Simulation summary

- CoPt2Cu (space group P4/mmm): r²SCAN formation energy -0.17 eV per atom